Computed values

r2SCAN+D3(BJ) gives a (0001)-oriented beta-silicon nitride surface (4.4 Å film) a surface energy of 3.39 J/m^2. As measured, Si3N4 (phase not stated) has a mean surface energy of 1.8 J/m² (powder, clean, not oxidised).